| Crystal | Case | Theory | Remark | Reaction energy (from the separated reactants to the adsorbed products, with the surface annealed) [eV] |
|---|---|---|---|---|
| AlN(0001), with NH2 on three in four of the top Al atoms and NH3 on the rest | reaction N-H* + Mo(NtBu)2(NMe2)2 → N-Mo(NtBu)(NHtBu)(NMe2)2* (Mo(NtBu)2(NMe2)2 = bis(tert-butylimido)bis(dimethylamido)molybdenum), 1.00 nm² cell | rev-vdW-DF2//r²SCAN+rVV10 | not checked against measurements; the polar slab has an unscreened field | 0.80 |